Calculated properties

When C diffusion along the coincidence interface of Ru(0001) with N-terminated WC-type TaN(0001) (16:13 surface unit cells, twist angle 13.9°, in-plane strain in TaN of 2.2% and 2.2%) is calculated with PBEsol (remark: the same calculation in r2SCAN missed its lab check; an idealized interface), the Q along [21̄1̄0] (formation + migration) is 1.65 eV, the Q along [011̄0] (formation + migration) is 1.65 eV, the activation energy in the easiest direction minus the bulk value is 0.07 eV and the Ea,gb(min) − Ea,bulk + ΔE_seg is -0.53 eV. We ran PBEsol on W transport along the (202̄1)/[12̄10] symmetric tilt grain boundary in hexagonal close-packed Ru (remark: the same calculation in r2SCAN missed its lab check) and found that its Q along [12̄10] (formation + migration) is 3.36 eV, its Q along [101̄4̄] (formation + migration) is 4.69 eV, its activation energy in the easiest direction minus the bulk value is -2.20 eV and its Ea,gb(min) − Ea,bulk + ΔE_seg is -2.43 eV. We ran r²SCAN on transgranular (lattice) diffusion of Hf in fcc Cu (remark: this method missed its lab check) and found that its Q (formation + migration) is 1.65 eV. We ran RPBE on O diffusion along the Σ7 (321)[-111] symmetric tilt grain boundary in fcc Ir (remark: the same calculation in r2SCAN missed its lab check) and found that its Q along [1̄11] (formation + migration) is 1.14 eV, its Q along [14̄5] (formation + migration) is 1.54 eV, its activation energy in the easiest direction minus the bulk value is -1.49 eV and its Ea,gb(min) − Ea,bulk + ΔE_seg is -2.63 eV.